[r2SCAN with spin–orbit coupling + Boltzmann transport with a constant mean free path] Pb₂Li₇ in No. 164, relaxed using the r2SCAN functional (remark: the same calculation in r2SCAN missed its lab check; so anisotropic that a polycrystal's value can lie far from the mean): ordinary low-field Hall coefficient RH for B ∥ a at 295 K (negative for electrons) = 7.92 ×10⁻¹⁰ m³/C, low-field ordinary Hall coeff. (295 K, B ∥ c, n-type negative) = 11.3 ×10⁻¹⁰ m³/C, orientationally averaged weak-field ordinary Hall coefficient at 295 K = 9.05 ×10⁻¹⁰ m³/C
[r2SCAN with HSE06 band edges] β-Si₃N₄, scandium replacing silicon (Sc_Si), under the most favourable growth conditions for the dopant, Δμ_Sc = -3.33 eV and Δμ_Si = -1.6 eV relative to the elemental phases (remark: not converged with the cell's size; the defect may not keep this charge in a larger cell; an unsure finite-size correction; not checked against measurements): defect formation energy at the valence band maximum (q = -3) = 16.29 eV